crystal  case  method  remark  d_O-H [Å]  shortest O–Al bond length [Å]  longest O-Al bond distance [Å]  O(surface)-Hf(adsorbate) bond distance [Å]  shortest donated H-bond distance d(H···O) [Å]
hydroxyl-covered (0001) face of alpha-Al₂O₃ bearing 15.3 bridged OH groups per square nanometre  surface O atom (bonded to H and 2 Al, and to Hf of the adsorbate; donating 2 H bonds to O; level with the adsorbate-free surface's top heavy atom) beside the adsorbed product of the step O-H* + HfBr4 → O-HfBr3* + HBr, coverage 0.73 per nm²  r2SCAN+rVV10  the product may have lower forms  0.99  1.90  2.04  2.19  2.06